[r²SCAN shifted to the HSE06 gap] tetragonal cesium silver fluoride (CsAgF3) (space group I4/mcm): ordinary refractive index at 589 nm = 2.41, refractive index nc at 589 nm = 3.87